Calculated properties

[LAK on r2SCAN geometries] amorphous InGaZnO4 (cooled at 3 K/ps), O atom (bonded to 1 Ga and 3 Zn; 2.87 Å from the defect) at an O vacancy (charge 0; the missing O was bonded to 1 Ga and 3 Zn; nearest metals Ga at 1.6 Å, Zn at 1.8 Å, Zn at 1.8 Å, Zn at 3.1 Å and Ga at 3.4 Å) (remark: such values missed their lab check; a learned potential made the glass): ¹⁷O QCC (C_Q) = 1.54 MHz